Calculated properties

Formula	Functional	Remark	Result
the reaction CH3OH* → CH3O* + H* on Ru(0001)	harmonic transition-state theory on r²SCAN+rVV10//rev-vdW-DF2	the same calculation in rev-vdW-DF2 missed its lab check on barriers	log10(k$_{1}$/s⁻¹), forward step, T = 200 °C 6.4; log10(k$_{1}$/s⁻¹), forward step, T = 300 °C 7.5; log10(k$_{1}$/s⁻¹), forward step, T = 400 °C 8.3; common logarithm of the rate constant of the back reaction in s⁻¹ per site, at 300 °C and unit coverages 0.5; log10 of the reaction probability per incident gas molecule at 300 °C -1.0
dissociation of adsorbed SiI$_{3}$OH into SiI$_{2}$OH* and I* on Si-terminated Mo$_{3}$Si(110)	harmonic transition-state theory on r²SCAN+rVV10//rev-vdW-DF2	the same calculation in rev-vdW-DF2 missed its lab check on barriers; the barrier may be too low, as DFT didn't follow the whole path	log10(k$_{1}$/s⁻¹), forward step, T = 200 °C 8.8; log10(k$_{1}$/s⁻¹), forward step, T = 300 °C 9.5; log10(k$_{1}$/s⁻¹), forward step, T = 400 °C 10.0; common logarithm of the rate constant of the back reaction in s⁻¹ per site, at 300 °C and unit coverages 4.5; log10 of the reaction probability per incident gas molecule at 300 °C 0.0
surface decomposition of CH$_{3}$F* to CH$_{3}$* + F* on the Si termination of tetragonal-phase MoSi$_{2}$(112)	harmonic transition-state theory on optB88-vdW//rev-vdW-DF2	the same calculation in rev-vdW-DF2 missed its lab check on barriers; a structure isn't fully relaxed	log10(k$_{1}$/s⁻¹), forward step, T = 200 °C 7.7; log10(k$_{1}$/s⁻¹), forward step, T = 300 °C 8.5; log10(k$_{1}$/s⁻¹), forward step, T = 400 °C 9.0; common logarithm of the rate constant of the back reaction in s⁻¹ per site, at 300 °C and unit coverages -16.7; log10 of the reaction probability per incident gas molecule at 300 °C -3.5
reaction Rh(C2H4)(Cp)* → Rh(Cp)* + C2H4* on Rh(211)	harmonic transition-state theory on r²SCAN+rVV10//rev-vdW-DF2	the same calculation in rev-vdW-DF2 missed its lab check on barriers; the slab's lower magnetic state isn't used	log10(k$_{1}$/s⁻¹), forward step, T = 200 °C 10.9; log10(k$_{1}$/s⁻¹), forward step, T = 300 °C 11.4; log10(k$_{1}$/s⁻¹), forward step, T = 400 °C 11.7; common logarithm of the rate constant of the back reaction in s⁻¹ per site, at 300 °C and unit coverages 3.4
bond scission of adsorbed (CH3)2NNH2 that gives CH3N(CH2)NH2* and H* on molybdenum (110)	harmonic transition-state theory on r²SCAN+rVV10//rev-vdW-DF2	the same calculation in rev-vdW-DF2 missed its lab check on barriers	log10(k$_{1}$/s⁻¹), forward step, T = 200 °C 8.5; log10(k$_{1}$/s⁻¹), forward step, T = 300 °C 9.3; log10(k$_{1}$/s⁻¹), forward step, T = 400 °C 9.8; common logarithm of the rate constant of the back reaction in s⁻¹ per site, at 300 °C and unit coverages 0.4; log10 of the reaction probability per incident gas molecule at 300 °C 0.0
surface decomposition of SiHCl$_{2}$* to SiCl$_{2}$* + H* on the Si termination of tetragonal-phase WSi$_{2}$(112)	harmonic transition-state theory on rev-vdW-DF2	this method missed its lab check on barriers	log10(k$_{1}$/s⁻¹), forward step, T = 200 °C 6.8; log10(k$_{1}$/s⁻¹), forward step, T = 300 °C 7.7; log10(k$_{1}$/s⁻¹), forward step, T = 400 °C 8.4; common logarithm of the rate constant of the back reaction in s⁻¹ per site, at 300 °C and unit coverages 5.1
surface decomposition of CH$_{3}$CCHCCH$_{3}$* to CH$_{3}$CCHCCH$_{2}$* + H* on the Al termination of θ-CuAl$_{2}$(001)	harmonic transition-state theory on r²SCAN+rVV10//rev-vdW-DF2	the same calculation in rev-vdW-DF2 missed its lab check on barriers	log10(k$_{1}$/s⁻¹), forward step, T = 200 °C 2.4; log10(k$_{1}$/s⁻¹), forward step, T = 300 °C 4.2; log10(k$_{1}$/s⁻¹), forward step, T = 400 °C 5.5; common logarithm of the rate constant of the back reaction in s⁻¹ per site, at 300 °C and unit coverages 4.5
bimolecular step Ti(CH$_{3}$CH(CH$_{2}$)CH$_{3}$)Br$_{3}$_ads + H_ads → TiBr$_{3}$_ads + CH$_{3}$CH(CH$_{3}$)CH$_{3}$_ads on the Al-terminated Al$_{3}$Ti(110) slab	harmonic transition-state theory on rev-vdW-DF2	this method missed its lab check on barriers	common logarithm of the rate constant of the forward reaction in s⁻¹ per site, at 200 °C and unit coverages 5.0; common logarithm of the rate constant of the forward reaction in s⁻¹ per site, at 300 °C and unit coverages 6.5; common logarithm of the rate constant of the forward reaction in s⁻¹ per site, at 400 °C and unit coverages 7.6
reaction cyclo[C(CH3)(O)CHCHCHCH]* → (MeCp)* + O* on Ir(111)	harmonic transition-state theory on RPBE//rev-vdW-DF2	-	log10(k$_{1}$/s⁻¹), forward step, T = 200 °C 2.6; log10(k$_{1}$/s⁻¹), forward step, T = 300 °C 4.4; log10(k$_{1}$/s⁻¹), forward step, T = 400 °C 5.8; common logarithm of the rate constant of the back reaction in s⁻¹ per site, at 300 °C and unit coverages 1.7
dissociation of adsorbed SiH$_{2}$Cl$_{2}$ into SiHCl$_{2}$* and H* on Si-terminated NbSi$_{2}$(10$\bar{1}$2)	harmonic transition-state theory on r²SCAN+rVV10//rev-vdW-DF2	the same calculation in rev-vdW-DF2 missed its lab check on barriers	log10(k$_{1}$/s⁻¹), forward step, T = 200 °C 13.0; log10(k$_{1}$/s⁻¹), forward step, T = 300 °C 13.1; log10(k$_{1}$/s⁻¹), forward step, T = 400 °C 13.1; common logarithm of the rate constant of the back reaction in s⁻¹ per site, at 300 °C and unit coverages 8.4; log10 of the reaction probability per incident gas molecule at 300 °C 0.0
CHNH* dissociation to HCN* + H* on Si-terminated RhSi(011), a MnP-type structure indexed with b < a < c	harmonic transition-state theory on RPBE//rev-vdW-DF2	-	log10(k$_{1}$/s⁻¹), forward step, T = 200 °C -0.8; log10(k$_{1}$/s⁻¹), forward step, T = 300 °C 1.6; log10(k$_{1}$/s⁻¹), forward step, T = 400 °C 3.3; common logarithm of the rate constant of the back reaction in s⁻¹ per site, at 300 °C and unit coverages 4.6
the reaction SiH2Br2* → SiHBr2* + H* on Si-terminated C49-TiSi2(021) (axes a < c < b)	harmonic transition-state theory on RPBE//rev-vdW-DF2	DFT didn't follow the whole path; the reactant is unbound in this method, so this means little	log10(k$_{1}$/s⁻¹), forward step, T = 200 °C 7.7; log10(k$_{1}$/s⁻¹), forward step, T = 300 °C 8.4; log10(k$_{1}$/s⁻¹), forward step, T = 400 °C 8.9